DFT results

When silicon atoms randomly occupying aluminum lattice sites in nickel monoaluminide (NiAl) (Pm-3m) (50% of Al sites, equivalent to 25.0 per 100 total lattice sites) is calculated with GGA-PBEsol, the minimum Al–Al nearest-neighbor distance is 2.71 Å, the minimum interatomic distance r<sub>min</sub> for Al-Si pairs is 2.61 Å, the minimum interatomic distance r<sub>min</sub> for Al-Ni pairs is 2.39 Å, the minimum Si–Si nearest-neighbor distance is 2.67 Å, the minimum interatomic distance r<sub>min</sub> for Si-Ni pairs is 2.30 Å and the minimum Ni–Ni nearest-neighbor distance is 2.55 Å.